Computed values

At the r2SCAN+U level, RaVN₂F₄ [I-4m2, no. 119] shows an average volume per atom of 15.8 Å3/atom.
According to HSE06+D3, FrAlHBr₃ [P2₁/c, no. 14] has an average volume per atom of 31.7 Å3/atom.
According to DFT (r2SCAN), YbLuGa₄ [Pmmn, no. 59] has a K0 of 69 GPa.
At the hybrid DFT (HSE06) level, Na2AgPO4 [I-4] shows a calculated energy gap of 3.77 eV.
According to DFT (r2SCAN), HfTiCo₆Be₂B₂ [P6/mmm, no. 191] (spin-unpolarized) has a K0 of 220 GPa.
At the r2SCAN+U level, HgCoO₂ [Fdd2, no. 43] shows an enthalpy of formation of -0.78 eV atom⁻¹.
At the DFT (r2SCAN) level, Si₄As₂S₁₁ [Cm, no. 8] shows a net magnetic moment μ of 0.00 Bohr magnetons per atom.
According to DFT (r2SCAN), IrO₂F₂ [Fdd2, no. 43] (remark: the magnetic order is undecided) has a highest magnetic moment on any atom of 0.27 μB, a magnetization of 0.00 T, an absolute DOS spin polarization at EF of 0.0 % and an energy of the lowest non-ferromagnetic order relative to the ferromagnetic state of -2 meV per magnetic atom.
According to DFT (r2SCAN), ThPO₃F₃ [Pc, no. 7] has an enthalpy of formation of -3.46 eV atom⁻¹.
According to DFT (r2SCAN), ThCo₂As₂ [I4/mmm, no. 139] has a net magnetic moment μ of 0.00 Bohr magnetons per atom.
At the DFT (r2SCAN) level, SrTa2O6 [P63/mcm] (remark: without LO-TO splitting) shows a top zone-centre optical mode of 768 cm⁻¹.
At the DFT (r2SCAN) level, Li8Pb2Bi [R-3m] shows an enthalpy of formation of -0.47 eV atom⁻¹.
At the DFT (r2SCAN) level, Ag₆Ni₅O₈ [P2/m, no. 10] (remark: the magnetic order is undecided) shows a net magnetic moment μ of 0.08 Bohr magnetons per atom.
According to DFT (r2SCAN), CsPd₃Bi₄Sb [P6mm, no. 183] (spin-unpolarized) has an enthalpy of formation of -0.32 eV atom⁻¹.
At the r2SCAN+D4 level, aluminum fluoride oxide [R3m, no. 160] shows a ρ of 3.39 g/cm^3 and a formation energy with respect to competing phases of 105 meV per atom.
At the hybrid DFT (HSE06) level, ordered Rb₁.₂₅K₀.₇₅O [Pm, no. 6] shows a calculated minimum vertical gap between the valence and conduction bands of 3.46 eV.
According to r2SCAN+rVV10, La₂C [R-3m, no. 166] has an average volume per atom of 27.6 Å3/atom.
Measurements on YCuO2 (phase not stated) find an optical gap of 3.5 eV. According to DD-r2SCANH with spin-orbit coupling, 3R-YCuO₂ has a calculated energy gap of 4.54 eV.
At the DFT (r2SCAN) level, Co₆H [C2/m, no. 12] shows a relative volume expansion due to spin polarization of 9.31 % and a degree of lattice deformation between the magnetic and nonmagnetic structures of 1.76 %.
At the hybrid DFT (HSE06) level, MgAlPS [Pca21] shows a calculated minimum vertical gap between the valence and conduction bands of 3.90 eV.
According to DFT (PBEsol), monoclinic promethia (remark: 4f levels left out) has a calculated minimum vertical gap between the valence and conduction bands of 3.80 eV.
According to DFT (PBE), La₂CuScS₅ [Cmc2₁, no. 36] (spin-unpolarized) has an average volume per atom of 21.2 Å3/atom.
At the r2SCAN+rVV10 level, Fe₂In₃Sn₃O₇ [R3m, no. 160] shows a highest magnetic moment on any atom of 3.64 μB, a magnetization of 0.24 T and an energy of the lowest non-ferromagnetic order relative to the ferromagnetic state of 1 meV per magnetic atom.
At the hybrid DFT (HSE06) level, TlBa₂NbO₆ [R-3, no. 148] shows a calculated minimum vertical gap between the valence and conduction bands of 3.97 eV, a ρ of 7.50 g/cm^3 and a formation energy with respect to competing phases of -26 meV per atom.